substitutional Si on an Al site near the amorphous Al₂O₃/amorphous SiO₂ interface, 0.1 Å deep in the a-Al₂O₃ layer measured from interface 2, bonded to 4 O by TASK (remark: one site in one model; includes a wider rearrangement of the stack; not converged with the cell's size; the same calculation in HSE06 missed its lab check) → effective correlation energy U_eff at charge state 0 -2.18 eV
substitutional N on an O site near the amorphous HfO₂/amorphous InGa₃Zn₂O₈ interface, distance to interface 1 = 0.6 Å, in a-InGa₃Zn₂O₈, nearest neighbors 1 × Ga, 1 × Hf, 1 × Zn by HSE06 hybrid DFT (remark: one site in one model; includes a wider rearrangement of the stack; not converged with the cell's size; an unsure charge correction; this method missed its lab check) → effective correlation energy U_eff at charge state +4 -0.64 eV
N vacancy close to the Si₃N₄/Al₀.₂₅Ga₀.₇₅N interface for the two polar orientations of Al₀.₂₅Ga₀.₇₅N, 5.0 Å into the a-Si₃N₄ layer from interface 1 with the (0001) metal face of Al₀.₂₅Ga₀.₇₅N, bonded to 3 Si by TASK (remark: one site in one model; includes a wider rearrangement of the stack; the carrier is trapped on other atoms nearby; the same calculation in HSE06 missed its lab check) → effective correlation energy U_eff at charge state +1 2.01 eV
Ga on As's site near the interface of Al2O3 on As-terminated GaAs(001), 1.5 Å into the GaAs from interface 2, the lower As-terminated (001) face of GaAs against Al2O3, at a site bonded to 1 Al + 1 As + 2 Ga by HSE06 hybrid DFT (remark: one site in one model; includes a wider rearrangement of the stack; this method missed its lab check) → effective correlation energy U_eff at charge state -1 0.18 eV
interstitial oxygen near the interface of SiO₂ on Si₃N₄, amorphous Si₃N₄ layer, 1.4 Å away from interface 2, bonded to 2 silicon atom(s) when the charge is +2 and 2 when it is -2 by TASK (remark: one site in one model; its depth differs with its charge; the same calculation in HSE06 missed its lab check) → effective correlation energy U_eff at charge state -1 -0.65 eV
O vacancy close to the Al₀.₂₅Ga₀.₇₅N(0001)/Al₂O₃ interface, amorphous Al₂O₃ on Al₀.₂₅Ga₀.₇₅N(0001) (Ga face), interface no. 1, 3.1 Å from the interface into the Al₂O₃, site with 3 Al nearest neighbours by TASK (remark: one site in one model; not converged with the cell's size; a lower structure may be missing; the same calculation in HSE06 missed its lab check) → effective correlation energy U_eff at charge state +1 -0.95 eV
As vacancy in the interfacial region between HfO₂ and the In-terminated InAs(001) substrate, site 1.9 Å inside InAs from interface 1, where the upper (001) face of InAs, terminated by cations, meets HfO₂, with 4 In nearest neighbours by TASK (remark: one site in one model; not converged with the cell's size; the same calculation in HSE06 missed its lab check) → effective correlation energy U_eff at charge state +2 -0.26 eV, effective correlation energy U_eff at charge state +1 1.00 eV
O interstitial near the amorphous Al₂O₃/bixbyite In₂O₃(001) interface, 7.5 Å into the bixbyite In2O3 from interface 1, bonded to 1 In + 2 O at charge +2, bonded to 4 In at charge -2 by TASK (remark: one site in one model; not converged with the cell's size; the same calculation in HSE06 missed its lab check) → effective correlation energy U_eff at charge state +1 0.53 eV
V_O near the orthorhombic Hf₀.₅Zr₀.₅O₂(100)/amorphous Al₂O₃ interface, interface 2 + 2.1 Å into o-Hf₀.₅Zr₀.₅O₂, 1 hafnium + 2 zirconium neighbours by r2SCAN meta-GGA (remark: one site in one model; the same calculation in HSE06 missed its lab check) → effective correlation energy U_eff at charge state +1 0.48 eV, effective correlation energy U_eff at charge state 0 1.09 eV, effective correlation energy U_eff at charge state -1 -0.01 eV
an N vacancy near the interface of Si3N4 on Si(111), 3.2 Å into the amorphous Si3N4 from interface 1, at a site bonded to 3 Si by TASK (remark: one site in one model; the same calculation in HSE06 missed its lab check) → effective correlation energy U_eff at charge state 0 0.60 eV
interstitial-type O defect near the boundary of non-crystalline ZrO₂ on non-crystalline Al₂O₃, amorphous Al₂O₃ layer, 5.1 Å away from interface 2, bonded to 2 oxygen when the charge is +2 and to 3 aluminum when it is -2 by HSE06 hybrid DFT (remark: one site in one model; the defect moves or rebonds away from this site; its depth differs with its charge; this method missed its lab check) → effective correlation energy U_eff at charge state +1 -0.25 eV, effective correlation energy U_eff at charge state 0 1.25 eV
C on Si's site near the interface of SiO2 on the polar faces of 4H-SiC, 2.3 Å into the amorphous SiO2 from interface 2, the C face, (000-1), of 4H-SiC against SiO2, at a site bonded to 4 O by TASK (remark: one site in one model; includes a wider rearrangement of the stack; involves a charge that breaks a bond of the interface's own; not converged with the cell's size; the same calculation in HSE06 missed its lab check) → effective correlation energy U_eff at charge state 0 1.33 eV, effective correlation energy U_eff at charge state -1 0.66 eV